Simulation summary

| Crystal | Symmetry | System | Functional | Lattice parameter a [Å] | Unit-cell parameter b [Å] | Length of lattice vector c [Å] | ⟨dNN⟩ (dopant site, 9-fold coordination) [Å] | per-atom volume change ΔV/V0 [%] |
|---|---|---|---|---|---|---|---|---|
| CuCo2Ge2 | P2/c | In substituting for Ge (9-fold site), 1 in 12 | r2SCAN meta-GGA | 3.808 | 6.718 | 5.000 | 2.611 | 1.655 |